With PBEsol on HSE06 geometries, we obtain for the mean line of the regular Ga atoms inside the Al0.25Ga0.75N in a stack of Al0.25Ga0.75N coherently grown on (0001)-oriented GaN (remark: one small model of the interface; the alloy is an ordered stand-in) a standard deviation over atoms of the initial-state Ga 2p shift of 0.02 eV.
Calculations on the mean line of the regular Ga atoms inside the In0.5Ga0.5As in a stack of pseudomorphic In0.5Al0.5As on In0.5Ga0.5As(001) with PBEsol on HSE06 geometries (remark: one small model of the interface; the alloy is an ordered stand-in) yield a standard deviation over atoms of the initial-state Ga 2p shift of 0.00 eV.